Calculated properties

## 2D Ga2Se3 monolayer of the α-In2Se3 structure type, ε_biaxial = -2%, optimised from a polar initial guess, 4-coordinated metal side down and 6-coordinated side up
DFT-LDA results
remark: not checked against measurements
lattice constant: 3.661 Å
thickness t between the top and bottom planes of atoms: 6.33 Å
height of the middle anion above the metals' mean: 0.366 Å
out-of-plane 2D polarisation (positive upwards): -11.03 pC/m
electrostatic potential difference (top vacuum minus bottom vacuum): -1.246 V
mean in-plane 2D stress (positive if tensile): -2.93 N/m

## clean (111) surface of platinum, surface Pt atom (bonded to 9 Pt, and to 2 C of the adsorbate; 0.2 Å above the adsorbate-free surface's top heavy atom; one of 2 alike) beside the adsorbed product of the step RuCp2 → Ru(C5H5)* + C5H5*, surface coverage 0.94 nm⁻²
r²SCAN on r²SCAN+rVV10 geometries results
remark: the program warned about the relaxation's electronic state; the product may have lower forms
net Bader charge of the platinum atom in the ground state: 0.05 e
Bader charge on Pt in the core-hole state, including the charge of the hole: 0.09 e

## Si3N4, N PKA, beta-Si3N4 lattice, 182 atoms, 0 K, site with 3 Si nearest neighbours and on no triad axis, knock-on direction ca. 3° off [10-10], at 74° to an outgoing bond vector, extrapolating to pass 0.2 Å from an N site after 4.2 Å, single run at recoil energy 20.6 eV
r²SCAN molecular dynamics results
time at which the potential energy reaches its maximum: 27.3 fs
recoil atom displacement at peak potential energy: 2.72 Å
minimum N–N pair separation r_min attained in the simulation box: 1.39 Å
minimum N–Si distance reached in the cell: 1.52 Å
minimum Si–Si pair separation r_min attained in the simulation box: 2.61 Å

## the gas-phase dissociative ionization e⁻ + Ru(CO)2(NH3) → Ru(CO)(NH3)⁺ + CO + 2 e⁻
CCSD(T)//ωB97X-D3(BJ) results
remark: not checked against measurements; a large triples correction; a ground state's spin is unsure
Eth (thermochemical, 0 K): 8.73 eV